{"compound": "Hf(NMe2)4 adsorbed on TiN(111), with a full layer of O in the places of the next N", "system": "coverage 0.68 per nm², intact", "method": "r2SCAN+rVV10", "remark": "an idealized termination; a bond of the surface opens", "shortest interfacial N-Ti bond, adsorbate N to substrate Ti [Å]": 2.04, "largest-magnitude change in Hf-N bond length on adsorption (signed) [Å]": 0.209, "largest-magnitude change in C-N bond length on adsorption (signed) [Å]": 0.045, "largest-magnitude change in C-H bond length on adsorption (signed) [Å]": -0.010}